Computed values

[r²SCAN+rVV10] MgGeP2 (I-42d): shear modulus = 34 GPa, Young's modulus = 89 GPa
[DFT (r2SCAN)] V2PtC (P63/mmc): shear modulus = 128 GPa, Young's modulus = 330 GPa
[r²SCAN+rVV10] As2TeSe2 (C2/m): shear modulus = 18 GPa, Young's modulus = 45 GPa
[r²SCAN+U] CaCrF6 (R-3): shear modulus = 16 GPa, Young's modulus = 33 GPa